Computed values

Compound  Space group  Case  Functional  Remark  Highest-frequency Γ mode without LO–TO splitting [1/cm]
tetragonal Ag₅Cd₄  I4/mmm, No. 139  -  SevenNet-0 (machine-learned potential)  without LO-TO splitting  122
trigonal Mg₃Pt₂  P-3m1, No. 164  -  hybrid DFT (HSE06)  without LO-TO splitting  303
trigonal CeAg₂N₂  P-3m1, No. 164  -  PET-OMat-S (machine-learned potential)  without LO-TO splitting  416
monoclinic C₆H₄BCl₃N₂S  C2/m, No. 12  -  rVV10  without LO-TO splitting  3158
hexagonal potassium bismuthide  P6₃/mmc, No. 194  at a pressure of 2 GPa  PET-OMAD-S+D3(BJ) (machine-learned potential)  without LO-TO splitting  164
BaLaCuS2Te  Cmcm  -  PET-OMAD-S (machine-learned potential)  without LO-TO splitting  260
tetragonal Al₅Ir₂Ta  I4/mmm, No. 139  -  DFT-PBEsol  without LO-TO splitting  380
AuCu3-type Sn₃Y  Pm-3m, No. 221  -  PET-MAD-S 1.6 (machine-learned potential)  without LO-TO splitting  142
orthorhombic Sn₇Fe₂La₃  Cmmm, No. 65  -  SevenNet-l3i5 (machine-learned potential)  without LO-TO splitting  225
tetragonal ZnAu₃Y₄  P4/mmm, No. 123  -  DFT-PBEsol  without LO-TO splitting  176
TlZr₂N MAX phase  -  -  SevenNet-0 (machine-learned potential)  without LO-TO splitting  403
trigonal In₂CuAg₂Co  P3m1, No. 156  -  SevenNet-0 (machine-learned potential)  without LO-TO splitting  170
Re3Ge  Pm-3n  -  rev-vdW-DF2  without LO-TO splitting  210
Nb3W  Immm  -  PET-OMat-S (machine-learned potential)  without LO-TO splitting  227
Y5As4Te  Immm  -  PET-OMat-S (machine-learned potential)  without LO-TO splitting  213
V5Al  C2/m  -  DFT-PBEsol  without LO-TO splitting  356